In₂PAs/AlGa₃AsSb₃ heterostructure with a cation-first interface and +0% strain in AlGa₃AsSb₃; GGA-PBEsol; size of the barrier's strain: 0.436 %
AlIn₃As₄/AlGaSb₂ heterostructure with a cation-first interface and −0.5% strain in AlGaSb₂; GGA-PBEsol; size of the barrier's strain: 2.01 %
anion-first In₄AsSb₃/AlGa₃Sb₄ interface with AlGa₃Sb₄ under +0.6% strain; GGA-PBEsol; size of the barrier's strain: 3.91 %
GaSb/AlGa₂InSb₄ heterostructure with a cation-first interface and +0.9% strain in AlGa₂InSb₄; GGA-PBEsol; size of the barrier's strain: 2.77 %